When Zn4As2Se (No. 187) is calculated with MACE-MPA-0 (machine-learned potential) (remark: without LO-TO splitting), the highest zone-center phonon frequency is 304 cm⁻¹.
When Ni2ZnGe (Fm-3m) is calculated with PET-OMat-S (machine-learned potential) (remark: without LO-TO splitting), the highest zone-center phonon frequency is 208 cm⁻¹.
We ran DFT-PBEsol on InGa2P3 (No. 119) (under uniaxial strain of -1.2% in the [100] direction) (remark: without LO-TO splitting) and found that its highest zone-center phonon frequency is 360 cm⁻¹.
We ran DFT-PBEsol on Sr2GeReO6 (No. 164) (remark: not the ground state; without LO-TO splitting) and found that its highest zone-center phonon frequency is 647 cm⁻¹.